Computed values

When Mn substituting for V in alpha-V2O5 (Pmmn) (1 in 8) is calculated with LDA, the net spin moment of the cell is 0.000 μB and the largest spin moment on one atom is 0.000 μB.